Cu2Si2AsP3 [C2] / r²SCAN / zz component of the As electric-field-gradient tensor in its principal axis system: -8.14 ×10²¹ V/m² / EFG asymmetry parameter η at the As site: 0.90 / As quadrupolar coupling constant CQ (absolute value): 61.2 MHz / highest As NQR frequency: 34.5 MHz
CuPd4Sn3Sr2 [P-4m2, No. 115] / r²SCAN / zz component of the Sr electric-field-gradient tensor in its principal axis system: -0.85 ×10²¹ V/m² / EFG asymmetry parameter η at the Sr site: 0.29 / Sr quadrupolar coupling constant CQ (absolute value): 6.27 MHz / highest Sr NQR frequency: 1.04 MHz / zz component of the Cu electric-field-gradient tensor in its principal axis system: 1.70 ×10²¹ V/m² / EFG asymmetry parameter η at the Cu site: 0.00
F2IrO [Pca2_1, No. 29] / r²SCAN+rVV10 / zz component of the O electric-field-gradient tensor in its principal axis system: -9.29 ×10²¹ V/m² / EFG asymmetry parameter η at the O site: 0.39 / O quadrupolar coupling constant CQ (absolute value): 5.75 MHz / highest O NQR frequency: 1.68 MHz
CaGe2O10SrTi2 [P2_1, No. 4] / r²SCAN / zz component of the Sr electric-field-gradient tensor in its principal axis system: 11.2 ×10²¹ V/m² / EFG asymmetry parameter η at the Sr site: 0.16 / Sr quadrupolar coupling constant CQ (absolute value): 82.8 MHz / highest Sr NQR frequency: 13.8 MHz / zz component of the Ca electric-field-gradient tensor in its principal axis system: 4.25 ×10²¹ V/m² / EFG asymmetry parameter η at the Ca site: 0.12
Br3Cs6O [R-3c, No. 167] / r²SCAN+rVV10 / zz component of the Cs electric-field-gradient tensor in its principal axis system: -9.25 ×10²¹ V/m² / EFG asymmetry parameter η at the Cs site: 0.21 / Cs quadrupolar coupling constant CQ (absolute value): 0.767 MHz / highest Cs NQR frequency: 0.164 MHz / zz component of the O electric-field-gradient tensor in its principal axis system: 0.07 ×10²¹ V/m² / EFG asymmetry parameter η at the O site: 0.00
La2Ni3PtSn4 [P-4m2, No. 115] / r²SCAN / zz component of the La electric-field-gradient tensor in its principal axis system: 2.23 ×10²¹ V/m² / EFG asymmetry parameter η at the La site: 0.61 / La quadrupolar coupling constant CQ (absolute value): 11.1 MHz / highest La NQR frequency: 2.29 MHz
Co3Sc2 [Immm, No. 71] / r²SCAN / zz component of the Sc electric-field-gradient tensor in its principal axis system: -3.04 ×10²¹ V/m² / EFG asymmetry parameter η at the Sc site: 0.65 / Sc quadrupolar coupling constant CQ (absolute value): 16.2 MHz / highest Sc NQR frequency: 3.31 MHz
In3Sb [P63/mmc] / r²SCAN+rVV10 / zz component of the In electric-field-gradient tensor in its principal axis system: -4.42 ×10²¹ V/m² / EFG asymmetry parameter η at the In site: 0.53 / In quadrupolar coupling constant CQ (absolute value): 82.4 MHz / highest In NQR frequency: 13.4 MHz / zz component of the Sb electric-field-gradient tensor in its principal axis system: 6.63 ×10²¹ V/m² / EFG asymmetry parameter η at the Sb site: 0.00
CuFeGe4 [I4/mcm, No. 140] / r²SCAN / zz component of the Fe electric-field-gradient tensor in its principal axis system: 2.10 ×10²¹ V/m² / EFG asymmetry parameter η at the Fe site: 0.00 / zz component of the Cu electric-field-gradient tensor in its principal axis system: -4.33 ×10²¹ V/m² / EFG asymmetry parameter η at the Cu site: 0.00 / Cu quadrupolar coupling constant CQ (absolute value): 23.0 MHz / highest Cu NQR frequency: 11.5 MHz
CeF6Rb3 [Fm-3m, No. 225] / r²SCAN+U / zz component of the Ce electric-field-gradient tensor in its principal axis system: 0.00 ×10²¹ V/m² / zz component of the F electric-field-gradient tensor in its principal axis system: -1.65 ×10²¹ V/m² / EFG asymmetry parameter η at the F site: 0.00
LaYCu2Ga2 [P-3m1] / r²SCAN / zz component of the Cu electric-field-gradient tensor in its principal axis system: 5.60 ×10²¹ V/m² / EFG asymmetry parameter η at the Cu site: 0.00 / Cu quadrupolar coupling constant CQ (absolute value): 29.8 MHz / highest Cu NQR frequency: 14.9 MHz / zz component of the Ga electric-field-gradient tensor in its principal axis system: 9.27 ×10²¹ V/m² / EFG asymmetry parameter η at the Ga site: 0.00
BeBi2K4 [R-3m, No. 166] / r²SCAN+rVV10 / zz component of the Be electric-field-gradient tensor in its principal axis system: -1.04 ×10²¹ V/m² / EFG asymmetry parameter η at the Be site: 0.00 / Be quadrupolar coupling constant CQ (absolute value): 1.33 MHz / highest Be NQR frequency: 0.663 MHz / zz component of the Bi electric-field-gradient tensor in its principal axis system: -3.44 ×10²¹ V/m² / EFG asymmetry parameter η at the Bi site: 0.00